Computed values

SrEuAsI (R3m, no. 160), shear strain of +6.75% between the [1-100] and [0001] directions | r²SCAN | net magnetic moment 1.8 μB/atom
MoTe2, sheet | PBE | mean distance to the nearest neighbour 2.743 Å | height between the outermost atoms 3.624 Å | lattice constant a 3.566 Å | mean distance from the Te site to its 3 nearest neighbours 2.743 Å
AlPtMo6 (P-4m2, no. 115), -3% axial strain in the [100] direction | SevenNet-0 (machine-learned potential) | energy relative to the unstrained cell 17.41 meV/atom | uniaxial stress, positive in tension -11.40 GPa
ordered EuSe0.5Te0.5 (P4/mmm, no. 123) | MACE-MPA-0 (machine-learned potential) | shear modulus (Hill average) 26.21 GPa | Young's modulus (Hill average) 64.69 GPa | elastic constant C11 73.08 GPa | elastic constant C12 35.62 GPa | elastic constant C13 12.15 GPa | elastic constant C33 98.58 GPa
ZrSi3O8 (Pmmm) | PBEsol | density 4.565 g/cm³ | mean distance to the nearest neighbour 1.809 Å | lattice constant a 2.807 Å | lattice constant b 6.243 Å | lattice constant c 6.298 Å | mean distance from the Si site to its 6 nearest neighbours 1.838 Å
KCu4Se3 (P4/mmm) | optB86b-vdW | density of states within about 0.2 eV of the Fermi level 0.413 states/eV per atom
InBNSb (P3m1, no. 156) | LDA | lowest optical phonon at the zone centre (negative if imaginary) 67.93 cm⁻¹
Nb2Ta2AsP3 (C2, no. 5), -2% axial strain in the [100] direction | r²SCAN (remark: doubtful) | density of states within about 0.2 eV of the Fermi level 0.095 states/eV per atom
NbHfSe4 (P2/m, no. 10), under 1 GPa | AM05 | density of states within about 0.2 eV of the Fermi level 0.428 states/eV per atom
Ti2N2O (Cmc2_1, no. 36) | PBEsol | lowest optical phonon at the zone centre (negative if imaginary) 107.4 cm⁻¹ | mean electronic relative permittivity 6.026 | long-wavelength refractive index (mean over directions) 2.455
AlFe2V (I4/mmm, no. 139), constrained to the MnFe2Al lattice | PBEsol | mean distance to the nearest neighbour 2.423 Å | mean distance from the V site to its 8 nearest neighbours 2.423 Å
Mn2As (P-62m, no. 189), constrained to the Mn2P lattice | PBE | density of states within about 0.2 eV of the Fermi level 0.915 states/eV per atom | spin polarisation near the Fermi level 53.48 % | largest spin moment on one atom 2.528 μB; vs measured: unstrained Mn2As (phase not stated): ordered moment 3.5 μB (powder, for Mn, 298 K, Mn(II) site, neutron diffraction)
ordered Nb0.5Ta0.5 (Cmmm, no. 65) | PW91 | calculated band gap 0.0 eV
ordered AlP0.6As0.4 (I-4m2, no. 119), biaxially strained by -2.25% in the (110) plane, cell otherwise fixed | PBEsol | lowest optical phonon at the zone centre (negative if imaginary) 74.33 cm⁻¹
wurtzite CuI | SevenNet-l3i5 (machine-learned potential) | bulk modulus 41 GPa; vs measured: CuI (F-43m): bulk modulus 35.5 GPa
Nb2TiN3 (I4/mmm, no. 139) | rev-vdW-DF2 (remark: doubtful: it includes the strain energy of another functional's geometry) | formation energy -1.5 eV/atom
ordered CdS0.75Se0.25 (P-43m, no. 215), +2% axial strain in the [110] direction | LDA+SOC | mean electron effective mass 0.07 m_e
β-BiI (C2/m) | r²SCAN+D3(BJ) | shortest distance from Bi to another atom 3.029 Å
Ni2AuAgO4 (P6_3/mmc, no. 194) | PBE+U | largest spin moment on one atom 1.570 μB
WHfO5 (I4mm, no. 107) | PBEsol (remark: doubtful) | hole mass (harmonic mean over directions) 1.572 m_e
CrHfCN (P4/mmm) | MACE-MPA-0 (machine-learned potential) | shear modulus (Hill average) 157.8 GPa | Young's modulus (Hill average) 389.1 GPa | elastic constant C11 490.0 GPa | elastic constant C12 186.0 GPa | elastic constant C13 72.08 GPa | elastic constant C33 544.0 GPa
Hf3ZrO8 (P-1) | WC (remark: doubtful: it includes the strain energy of another functional's geometry) | formation energy -3.5 eV/atom
AuAlO2 (R-3m) | SevenNet-0 (machine-learned potential) | bulk modulus 178 GPa
Au3Pd (Pm-3m), on the lattice of Au3Cu | r²SCAN | shear modulus (Hill average) 34.49 GPa | Young's modulus (Hill average) 97.97 GPa | elastic constant C11 230.3 GPa | elastic constant C12 192.2 GPa | elastic constant C44 51.28 GPa | Poisson's ratio (Hill average) 0.420